r2SCAN meta-GGA run on La₃B₂N₄ (space group Immm, no. 71), no spin finished: energy of formation = -1.51 eV/atom
r2SCAN+U+rVV10 run on tetragonal strontium nickel tungstate finished: shear modulus = 64 GPa, Young's modulus = 170 GPa
r2SCAN+rVV10 run on Zn₂Li₃SbO₆ (space group C2/m, no. 12) finished: net moment = 0.00 μB/atom
r2SCAN meta-GGA run on CuLaLiGe₂ (space group I-4m2, no. 119), (1 1 2)-oriented surface (remark: on (112), N next to La and Li, H to Ge, La and Li) finished: energy of NH3's fragments side by side in r2SCAN = -1.05 eV
r2SCAN+U+rVV10 run on CoGa2O4 (space group Fd-3m) finished: energy of formation = -1.95 eV/atom
HSE06 hybrid DFT run on V₈PtMg₇O₁₆ (space group P-1, no. 2) finished: density = 5.44 g/cm³, energy above competing phases = 200 meV/atom
r2SCAN meta-GGA run on ordered ZnSn₀.₅Ge₀.₅N₂ (space group Pmn2₁, no. 31) finished: shear modulus = 85 GPa, Young's modulus = 217 GPa
r2SCAN meta-GGA run on Re₂TaTi (space group Fm-3m, no. 225), (2 1 1)-oriented surface finished: surface energy = 3.49 J/m2
r2SCAN meta-GGA run on Al₁₂CdSr₇O₂₄Se₂ (space group R3m, no. 160), (11-20)-oriented surface (remark: perhaps lowered by a distortion) finished: surface energy = 1.20 J/m2
r2SCAN+D4 run on AgSb₂Te₄ (space group R-3m, no. 166) finished: density = 6.80 g/cm³, energy above competing phases = 0 meV/atom, states at Fermi level = 0.41 per eV per atom
r2SCAN+rVV10 run on ZnBe2Te3 (space group Imm2) finished: net moment = 0.00 μB/atom
a search for surface states (r2SCAN) run on orthorhombic lanthanum lutetium oxide, face: (1 2 1) finished: calculated part of the gap that surface states fill = 0.68 eV, calculated reach of filled surface states into the gap = 0.13 eV, calculated reach of empty surface states into the gap = 0.55 eV
the study of doping limits (r2SCAN+rVV10, against HSE06's band edges) run on ordered In₀.₂₅Ga₀.₇₅Se (space group P6₃mc, no. 186) finished: p-type doping limit above the valence-band top = -0.92 eV
r2SCAN+rVV10 run on Bi₈Ga₁₅RuP₈ (space group C2, no. 5) finished: calculated band gap = 0.00 eV
the study of a defect (r2SCAN, against HSE06's band edges) run on sinoite (disilicon dinitride oxide), Cu at an interstitial site finished: defect's formation energy in mid-gap, under the growth that favours it = 2.68 eV, interstitial's formation energy in mid-gap, from its element = 2.68 eV
HSE06 hybrid DFT run on Al₄PbCaO₈ (space group P2₁, no. 4) finished: calculated band gap = 5.10 eV
r2SCAN meta-GGA run on RuTcV₂ (space group Fm-3m, no. 225), (1 1 0)-oriented surface finished: work function = 4.76 eV
r2SCAN+U run on CrSbO4 (space group Cmmm) finished: volume = 10.8 Å³/atom
r2SCAN meta-GGA run on TiY₅N₄ (space group C2/m, no. 12) finished: density = 5.39 g/cm³, energy above competing phases = 195 meV/atom, cohesive energy = 5.84 eV/atom, states at Fermi level = 0.38 per eV per atom
r2SCAN0 run on Zr₄Sr₂₃KO₃₂ (space group Cmmm, no. 65) (remark: the magnetic order is undecided) finished: largest atomic moment = 0.25 μB, magnetisation = 0.01 T
r2SCAN meta-GGA run on Si19Te8 (space group R3c) finished: net moment = 0.00 μB/atom
r2SCAN+rVV10 run on GaTeI (space group Pnnm, no. 58), (0 1 0)-oriented surface finished: surface energy = 0.11 J/m2
r2SCAN meta-GGA run on ZnSiBi₂ (space group I-42d, no. 122), (1 0 2)-oriented surface finished: surface energy = 0.48 J/m2
RPA, on RPBE's structures run on Ru₂BaB₂ (space group I4/mmm, no. 139), (0 0 1)-oriented surface, sites: 1 finished: adsorption energy of H in the RPA = -0.11 eV